Simulation summary

[PBEsol] Ta3Nb3C2N4 (space group Cm) (remark: doubtful: it includes the strain energy of another functional's geometry): alloy formation enthalpy from the Amm2 parent compounds Ta3CN2 and Nb3CN2 = -0.774 meV atom⁻¹